r2SCAN+U+rVV10 predicts that trigonal VMnKCl6 (P312) has a number of 3p electrons per potassium atom in filled states of 6.0, a normalized first moment of the occupied K 3p projected density of states about the VBM of -12.13 eV, a number of 3d electrons per manganese atom in filled states of 5.2, a normalized first moment of the occupied Mn 3d projected density of states about the VBM of -2.84 eV, a number of 3d electrons per vanadium atom in filled states of 3.4 and a normalized first moment of the occupied V 3d projected density of states about the VBM of -2.02 eV.
r²SCAN predicts that orthorhombic Zn4ScCa (Pmmm) has a number of 3d electrons per scandium atom in filled states of 2.2, a scandium 3d band centre (filled states only, Fermi level at zero) of -1.54 eV, a number of 3d electrons per zinc atom in filled states of 10 and a zinc 3d band centre (filled states only, Fermi level at zero) of -7.26 eV.
r2SCAN+rVV10 predicts that trigonal Ga2TlCsI8 (P-3) has a number of 5p electrons per cesium atom in filled states of 6.0, a normalized first moment of the occupied Cs 5p projected density of states about the VBM of -7.62 eV, a number of 6s electrons per thallium atom in filled states of 2.0, a normalized first moment of the occupied Tl 6s projected density of states about the VBM of -3.76 eV, a number of 6p electrons per thallium atom in filled states of 1.0 and a number of 4s electrons per gallium atom in filled states of 1.1.
r²SCAN gives VRuRh6 (P4/mmm) a number of 3d electrons per vanadium atom in filled states of 3.7, a vanadium 3d band centre (filled states only, Fermi level at zero) of -2.34 eV, a number of 4d electrons per ruthenium atom in filled states of 7.1, a ruthenium 4d band centre (filled states only, Fermi level at zero) of -3.28 eV, a number of 4d electrons per rhodium atom in filled states of 8.2 and a rhodium 4d band centre (filled states only, Fermi level at zero) of -3.23 eV.
r²SCAN predicts that monoclinic Ag4Ca2Ba3 (C2/m) has a number of 5p electrons per barium atom in filled states of 6.0, a barium 5p band centre (filled states only, Fermi level at zero) of -14.42 eV, a number of 4d electrons per silver atom in filled states of 9.9 and a silver 4d band centre (filled states only, Fermi level at zero) of -4.99 eV.
r2SCAN+U gives monoclinic MoLaBa2O6 (C2/m) a number of 5p electrons per barium atom in filled states of 5.9, a normalized first moment of the occupied Ba 5p projected density of states about the VBM of -12.39 eV, a number of 5d electrons per lanthanum atom in filled states of 1.3, a normalized first moment of the occupied La 5d projected density of states about the VBM of -3.64 eV, a number of 4f electrons per lanthanum atom in filled states of 0.3 and a normalized first moment of the occupied La 4f projected density of states about the VBM of -2.71 eV.
r²SCAN gives MoMnCo (Imma) a number of 4d electrons per molybdenum atom in filled states of 5.3, a molybdenum 4d band centre (filled states only, Fermi level at zero) of -2.49 eV, a number of 3d electrons per manganese atom in filled states of 5.7, a manganese 3d band centre (filled states only, Fermi level at zero) of -3.02 eV, a number of 3d electrons per cobalt atom in filled states of 7.8 and a cobalt 3d band centre (filled states only, Fermi level at zero) of -2.27 eV.
r²SCAN predicts that orthorhombic SnNi2Gd6 (Immm) has a number of 5s electrons per tin atom in filled states of 1.4, a tin 5s band centre (filled states only, Fermi level at zero) of -7.65 eV, a number of 5p electrons per tin atom in filled states of 3.0 and a tin 5p band centre (filled states only, Fermi level at zero) of -2.26 eV.
r2SCAN+U gives orthorhombic MnNa2F4 (Pbam) a number of 3d electrons per manganese atom in filled states of 5.2, a normalized first moment of the occupied Mn 3d projected density of states about the VBM of -1.93 eV, a number of 2p electrons per fluorine atom in filled states of 5.8 and a normalized first moment of the occupied F 2p projected density of states about the VBM of -4.22 eV.
r²SCAN gives orthorhombic Zn4As2Se (Cmcm) a number of 3d electrons per zinc atom in filled states of 10, a normalized first moment of the occupied Zn 3d projected density of states about the VBM of -7.31 eV, a number of 4s electrons per arsenic atom in filled states of 1.8, a normalized first moment of the occupied As 4s projected density of states about the VBM of -11.05 eV, a number of 4p electrons per arsenic atom in filled states of 4.7 and a normalized first moment of the occupied As 4p projected density of states about the VBM of -2.74 eV.
r²SCAN gives tetragonal CuPtLaSi2 (I-4m2) a number of 3d electrons per copper atom in filled states of 9.7, a copper 3d band centre (filled states only, Fermi level at zero) of -3.38 eV, a number of 3p electrons per silicon atom in filled states of 3.0 and a silicon 3p band centre (filled states only, Fermi level at zero) of -3.55 eV.
r2SCAN+rVV10 gives C12H10CuN4O4 (P21/c) a number of 3d electrons per copper atom in filled states of 9.2, a normalized first moment of the occupied Cu 3d projected density of states about the VBM of -2.45 eV, a number of 2p electrons per carbon atom in filled states of 2.8, a normalized first moment of the occupied C 2p projected density of states about the VBM of -4.75 eV, a number of 2p electrons per oxygen atom in filled states of 4.5 and a normalized first moment of the occupied O 2p projected density of states about the VBM of -4.30 eV.
r²SCAN predicts that tetragonal Zn2SiS4 (I-42m) has a number of 3d electrons per zinc atom in filled states of 10, a normalized first moment of the occupied Zn 3d projected density of states about the VBM of -6.07 eV, a number of 3p electrons per silicon atom in filled states of 2.2, a number of 3p electrons per sulfur atom in filled states of 4.9 and a normalized first moment of the occupied S 3p projected density of states about the VBM of -2.45 eV.
r2SCAN+rVV10 predicts that hexagonal MoW3S8 (P-6m2) has a number of 5d electrons per tungsten atom in filled states of 4.9, a number of 4d electrons per molybdenum atom in filled states of 5.1, a normalized first moment of the occupied Mo 4d projected density of states about the VBM of -3.83 eV, a number of 3p electrons per sulfur atom in filled states of 4.3 and a normalized first moment of the occupied S 3p projected density of states about the VBM of -4.17 eV.
r²SCAN gives orthorhombic InAgSr (Imm2) a number of 4d electrons per silver atom in filled states of 9.8, a silver 4d band centre (filled states only, Fermi level at zero) of -4.79 eV, a number of 5s electrons per indium atom in filled states of 1.5, an indium 5s band centre (filled states only, Fermi level at zero) of -5.37 eV, a number of 5p electrons per indium atom in filled states of 2.9 and an indium 5p band centre (filled states only, Fermi level at zero) of -1.62 eV.
r²SCAN predicts that trigonal Nb10Ge7 (P-31m) has a number of 4d electrons per niobium atom in filled states of 4.3, a niobium 4d band centre (filled states only, Fermi level at zero) of -2.66 eV, a number of 4s electrons per germanium atom in filled states of 1.2, a germanium 4s band centre (filled states only, Fermi level at zero) of -9.71 eV, a number of 4p electrons per germanium atom in filled states of 2.8 and a germanium 4p band centre (filled states only, Fermi level at zero) of -3.76 eV.
r²SCAN predicts that hexagonal TiN (P6_3/mmc) has a number of 3d electrons per titanium atom in filled states of 2.5, a titanium 3d band centre (filled states only, Fermi level at zero) of -3.77 eV, a number of 2p electrons per nitrogen atom in filled states of 4.2 and a nitrogen 2p band centre (filled states only, Fermi level at zero) of -5.42 eV.
r²SCAN predicts that orthorhombic AlZnAuTi (Pmmm) has a number of 3d electrons per titanium atom in filled states of 3.1, a titanium 3d band centre (filled states only, Fermi level at zero) of -1.47 eV, a number of 5d electrons per gold atom in filled states of 9.6, a gold 5d band centre (filled states only, Fermi level at zero) of -5.38 eV, a number of 3d electrons per zinc atom in filled states of 9.9 and a zinc 3d band centre (filled states only, Fermi level at zero) of -7.39 eV.
r²SCAN predicts that orthorhombic Pd5Sr2As4 (Fmmm) has a number of 4d electrons per palladium atom in filled states of 9.3, a palladium 4d band centre (filled states only, Fermi level at zero) of -3.32 eV, a number of 4s electrons per arsenic atom in filled states of 1.7, an arsenic 4s band centre (filled states only, Fermi level at zero) of -11.53 eV, a number of 4p electrons per arsenic atom in filled states of 3.8 and an arsenic 4p band centre (filled states only, Fermi level at zero) of -3.69 eV.
r²SCAN predicts that monoclinic Al12CuCo4 (C2/m) has a number of 3d electrons per cobalt atom in filled states of 8.1, a cobalt 3d band centre (filled states only, Fermi level at zero) of -2.12 eV, a number of 3d electrons per copper atom in filled states of 9.7, a copper 3d band centre (filled states only, Fermi level at zero) of -4.06 eV, a number of 3p electrons per aluminum atom in filled states of 2.2 and an aluminum 3p band centre (filled states only, Fermi level at zero) of -4.42 eV.
r2SCAN+rVV10 predicts that tetragonal ScBaGe (P4/nmm) has a number of 5p electrons per barium atom in filled states of 6.0, a barium 5p band centre (filled states only, Fermi level at zero) of -14.40 eV, a number of 3d electrons per scandium atom in filled states of 1.8, a scandium 3d band centre (filled states only, Fermi level at zero) of -1.76 eV, a number of 4s electrons per germanium atom in filled states of 1.5 and a germanium 4s band centre (filled states only, Fermi level at zero) of -8.42 eV.
r²SCAN gives rhombohedral V6BaCs4O18 (R3c) a number of 2p electrons per oxygen atom in filled states of 4.8 and a normalized first moment of the occupied O 2p projected density of states about the VBM of -1.67 eV.
r2SCAN+rVV10 predicts that Na2CaGeCl6 (R3) has a number of 4s electrons per germanium atom in filled states of 2.0, a normalized first moment of the occupied Ge 4s projected density of states about the VBM of -5.38 eV, a number of 4p electrons per germanium atom in filled states of 1.4, a number of 3p electrons per chlorine atom in filled states of 5.6 and a normalized first moment of the occupied Cl 3p projected density of states about the VBM of -2.11 eV.
r2SCAN+rVV10 predicts that rhombohedral CdCa3Br8 (R-3m) has a number of 4d electrons per cadmium atom in filled states of 10, a normalized first moment of the occupied Cd 4d projected density of states about the VBM of -6.95 eV, a number of 4p electrons per bromine atom in filled states of 5.7 and a normalized first moment of the occupied Br 4p projected density of states about the VBM of -1.31 eV.
r²SCAN gives orthorhombic Ga6Fe6Ti (Immm) a number of 4p electrons per gallium atom in filled states of 2.4 and a gallium 4p band centre (filled states only, Fermi level at zero) of -3.64 eV.
r²SCAN predicts that orthorhombic ZnNi2ScY (Imm2) has a number of 3d electrons per zinc atom in filled states of 9.9 and a zinc 3d band centre (filled states only, Fermi level at zero) of -7.31 eV.
r²SCAN predicts that monoclinic TiZrCa2As4 (P2/m) has a number of 4d electrons per zirconium atom in filled states of 2.8, a number of 3d electrons per titanium atom in filled states of 2.7, a titanium 3d band centre (filled states only, Fermi level at zero) of -2.40 eV, a number of 4s electrons per arsenic atom in filled states of 1.7, an arsenic 4s band centre (filled states only, Fermi level at zero) of -10.59 eV and a number of 4p electrons per arsenic atom in filled states of 4.2.
r²SCAN predicts that orthorhombic IrRu4Y2B4 (Fmmm) has a number of 2p electrons per boron atom in filled states of 2.4 and a boron 2p band centre (filled states only, Fermi level at zero) of -3.80 eV.
r2SCAN+U predicts that 2H-CrCuO2 has a number of 3d electrons per copper atom in filled states of 9.6, a normalized first moment of the occupied Cu 3d projected density of states about the VBM of -1.60 eV, a number of 3d electrons per chromium atom in filled states of 4.1, a normalized first moment of the occupied Cr 3d projected density of states about the VBM of -3.01 eV, a number of 2p electrons per oxygen atom in filled states of 5.1 and a normalized first moment of the occupied O 2p projected density of states about the VBM of -4.90 eV.
r²SCAN gives tetragonal CuPt6Sb (P4/mmm) a number of 5p electrons per antimony atom in filled states of 3.0 and an antimony 5p band centre (filled states only, Fermi level at zero) of -5.73 eV.
r²SCAN predicts that trigonal Sn2V4Nb3 (P-3m1) has a number of 4d electrons per niobium atom in filled states of 4.4, a niobium 4d band centre (filled states only, Fermi level at zero) of -2.17 eV, a number of 3d electrons per vanadium atom in filled states of 3.9, a vanadium 3d band centre (filled states only, Fermi level at zero) of -1.79 eV, a number of 5s electrons per tin atom in filled states of 1.3 and a tin 5s band centre (filled states only, Fermi level at zero) of -8.84 eV.
r²SCAN predicts that Na2Ba2SrAl4F20 (P21/c) has a number of 5p electrons per barium atom in filled states of 5.9, a normalized first moment of the occupied Ba 5p projected density of states about the VBM of -8.11 eV, a number of 3p electrons per aluminum atom in filled states of 0.5, a normalized first moment of the occupied Al 3p projected density of states about the VBM of -3.01 eV, a number of 2p electrons per fluorine atom in filled states of 5.7 and a normalized first moment of the occupied F 2p projected density of states about the VBM of -1.51 eV.